1. CuGaO2 doped to 10^20.7 cm⁻³ with magnesium and prepared at a growth temperature of 1000 °C, a copper share of 1 and an anion share of 0.6: VASP (PBEsol) acceptor level 0.452 eV, log10 of the compensating charge per cm³ 16.95
2. hexagonal GaTe: r2SCAN+rVV10 density 5.38 g/cm³, energy above competing phases -83 meV/atom, cohesive energy 3.18 eV/atom [measured: GaTe (monoclinic, C2/m): density = 5.44 g/cm³]
3. BeS2Zn [No. 122]: r2SCAN+rVV10 density 3.45 g/cm³, energy above competing phases 11 meV/atom, cohesive energy 4.03 eV/atom
4. Si: the Si(001) surface with 4 O added, structure 0f8189: our DFT code (PBEsol) energy from the start -2.12 eV
5. Ga- and Sb-doped GeSi (10% Si, [Ga] = 10^20.45 cm⁻³, [Sb] = 10^19.8 cm⁻³) grown at 900 °C: our DFT code (r2SCAN) log10 of the holes per cm³ 20.34, acceptor level 0.0116 eV, log10 of the solubility per cm³ 20.95
6. MoS2:Nb (N_Nb = 10^19.5 cm⁻³, T_growth = 1100 °C, anion share = 0.85): our DFT code (r2SCAN) (remark: in holes, at the solubility limit) log10 of the doping limit per cm³ 20.89
7. AgLaO2 [No. 166]: BEEF-vdW magnetic moment 0.0 μB/atom
8. CsPb5Pd3 [No. 191], (0001) facet: r2SCAN+rVV10 work function 2.0 eV
9. BiLaPd [No. 59]: r2SCAN+rVV10 volume 27 Å³/atom
10. CuF6Nb [No. 148]: r2SCAN density 4.10 g/cm³, energy above competing phases 24 meV/atom, cohesive energy 4.77 eV/atom
11. NdCuOSe [P4/nmm]: HSE06 (remark: 4f levels left out) calculated band gap 2.5 eV
12. CsScTe3Zn [No. 63]: r2SCAN+rVV10 formation energy -1.2 eV/atom
13. AgAsBa [No. 194]: r2SCAN density 6.36 g/cm³, energy above competing phases -79 meV/atom, cohesive energy 3.54 eV/atom
14. GeLaTe [No. 139], (110) facet, alternative termination: r2SCAN+rVV10 (remark: perhaps lowered by a distortion) surface energy 0.3 J/m2
15. LiPtSr [No. 194], (10-11) facet: PBE surface energy 0.6 J/m2
16. AgIrLa2 [No. 225], (110) facet: PBE work function 2.8 eV